Computed values

non-crystalline InGaZnO4 formed by cooling at 270 kelvin per picosecond, Ga atom (bonded to 5 O; to 4 O without the defect; 3.25 Å from the defect) at an O vacancy (charge 0; the missing O was bonded to 1 Ga and 2 Zn; nearest metals Ga at 1.5 Å, Zn at 1.7 Å, Zn at 1.9 Å, Ga at 2.7 Å and Ga at 2.7 Å)
functional: HSE06 on r2SCAN geometries
remark: such values missed their lab check; a learned potential made the glass; includes a lasting rearrangement of the glass
quadrupole interaction constant C_Q of the ⁷¹Ga nucleus: -17.8 MHz